DFT results

We ran r2SCAN on Sr$_2$TiNbO$_6$ (I4/m, #87) and found that its average DOS within approximately ±0.4 eV of the Fermi level is 0.211 states/eV per atom. When the point defect $\mathrm{Zn_{Al}}$ in FeIrAl$_2$ (Fm$\bar{3}$m, #225) (dopant: Zn, 25%) is calculated with RPBE, the average DOS within approximately ±0.4 eV of the Fermi level is 0.780 states/eV per atom, the degree of spin polarisation around E$_F$ is -65.03 %, the total magnetic moment per cell is 1.812 μ_B and the maximum local spin moment is 0.931 μ_B. We ran r2SCAN on alpha-W and found that its average DOS within approximately ±0.4 eV of the Fermi level is 0.418 states/eV per atom. When the point defect $\mathrm{P_{C}}$ (site 3 of 6) in TaSiC$_2$ (P3m1, #156) (on 1 of 18 sublattice sites) is calculated with PBEsol, the average DOS within approximately ±0.4 eV of the Fermi level is 0.333 states/eV per atom. We ran PBE on the point defect $\mathrm{Ga_{Ge}}$ (site 2 of 4) in Ge$_3$C (P$\bar{4}$m2, #115) (dopant: Ga, 4.17%) and found that its average DOS within approximately ±0.4 eV of the Fermi level is 0.107 states/eV per atom. When AgTaS$_3$ (Cmcm, #63) is calculated with LDA (VWN), the average DOS within approximately ±0.4 eV of the Fermi level is 0.070 states/eV per atom. We ran PBEsol on the neutral point defect $\mathrm{Vac_{Ag}}$ (site 2 of 2) in 4H-Ag (periodic cell with 36 atoms) (remark: doubtful) and found that its average DOS within approximately ±0.4 eV of the Fermi level is 0.292 states/eV per atom. When Mg$_2$AlB$_6$ (Cmmm, #65) is calculated with LDA, the average DOS within approximately ±0.4 eV of the Fermi level is 0.153 states/eV per atom. We ran TPSS on the point defect $\mathrm{W_{V}}$ in V$_2$NbC$_3$ (P$\bar{3}$m1, #164) (dopant: W, 25%) and found that its average DOS within approximately ±0.4 eV of the Fermi level is 0.486 states/eV per atom. We ran PBEsol on Cd2SSe (R-3m) and found that its average DOS within approximately ±0.4 eV of the Fermi level is 0.145 states/eV per atom. When the point defect $\mathrm{Co_{Pd}}$ in PdSe$_2$ (Pa$\bar{3}$, #205) (on 1 of 8 sublattice sites) is calculated with PBE, the average DOS within approximately ±0.4 eV of the Fermi level is 0.581 states/eV per atom. When the point defect $\mathrm{Hf_{Zr}}$ in ordered Zr$_{0.5}$Ti$_{0.5}$Si (Pmn2$_1$, #31) (dopant: Hf, 25%) is calculated with PBEsol, the average DOS within approximately ±0.4 eV of the Fermi level is 0.378 states/eV per atom. When the point defect $\mathrm{Cd_{Al}}$ (next to 2 Cu and 5 Pt) in Pt$_3$CuAl$_4$ (R3, #146) (dopant: Cd, 25%) is calculated with revPBE (remark: doubtful: the average over energy may be far from the value at the Fermi level itself, and can even change the other way), the average DOS within approximately ±0.4 eV of the Fermi level is 0.239 states/eV per atom. We ran r2SCAN on TiN (I4/mmm, #139) and found that its average DOS within approximately ±0.4 eV of the Fermi level is 0.398 states/eV per atom. When ZrPtSe$_3$Te (P3m1, #156) is calculated with optB88-vdW, the average DOS within approximately ±0.4 eV of the Fermi level is 0.230 states/eV per atom. When ScHf$_2$ZrN (Cmcm, #63) is calculated with PBE (remark: doubtful: the average over energy may be far from the value at the Fermi level itself, and can even change the other way), the average DOS within approximately ±0.4 eV of the Fermi level is 0.696 states/eV per atom.